{"formula": "CdZn4Se3Te2", "sg": "R3m", "xc": "optB88-vdW", "remark": "doubtful: it includes the strain energy of another functional's geometry", "formation energy [eV per atom]": -0.50}
{"formula": "CuPt-ordered In0.5Ga0.5Sb", "sg": "No. 160", "case": "(11-20) surface plane, d_slab = 11.2 Å", "xc": "r2SCAN+D4", "ionization energy [eV]": 4.71}
{"formula": "ordered Hf0.5Ti0.5O2", "sg": "No. 109", "xc": "DFT (PBE)", "volume [Å³ per atom]": 11.6}
{"formula": "ordered Hf0.75Zr0.25N", "sg": "No. 65", "case": "V_Hf (q = 0) (site 1 of 2), 32 atoms per supercell, pure elements as reference", "xc": "MACE-MPA-0 (machine-learned potential)", "formation energy [eV]": 2.21}
{"formula": "Rb2Pd3Se4", "sg": "No. 70", "case": "(0 1 0) surface plane, d_slab = 5.7 Å", "xc": "DFT (r2SCAN)", "surface energy [J/m²]": 0.71}
{"formula": "PtPb4", "sg": "No. 125", "case": "(1 0 1) surface plane, d_slab = 8.9 Å", "xc": "DFT (PBEsol)", "mean distance to the nearest neighbour [Å]": 2.796, "distance between the film's outermost nuclei [Å]": 7.257, "shortest distance between two atoms [Å]": 2.769}
{"formula": "gallium nitride", "case": "(10-10) surface plane, d_slab = 11.0 Å", "xc": "DFT (PBE)", "ionization energy [eV]": 5.57, "measured": "GaN (P63mc): ionisation energy = 7.5 eV (p-type; sum of electron affinity and band gap)"}
{"formula": "Si4N4SeO", "sg": "Cm", "case": "neutral Si vacancy (4-fold site), 30-atom cell, from the pure elements", "xc": "DFT (PBEsol)", "formation energy [eV]": 12.44}